First-principles data

According to r²SCAN+rVV10, FePt(100) [P4/mmm] covered by Rh(110) [Fm-3m], lattice match 3 has a work of separation of 5.57 J/m², a shortest distance across of 2.64 Å and a contact potential of 0.575 eV.
At the r²SCAN+rVV10 level, Pd2Si(0001) [P-62m] covered by Li(111) [Im-3m], lattice match 2 shows a work of separation of 2.34 J/m², a shortest distance across of 2.48 Å and a contact potential of -1.56 eV.
According to r²SCAN+rVV10, NbBO4(110) [I41/amd] covered by ZrSi(010) [Cmcm] (remark: this method failed a lab check: work of separation) has a work of separation of 1.36 J/m².
At the r²SCAN+rVV10 level, MoTe2(0001) [P63/mmc] covered by Sr2NBr(10-11) [R-3m], lattice match 2 shows a work of separation of 0.288 J/m², a shortest distance across of 3.40 Å and an interface dipole of -0.730 eV.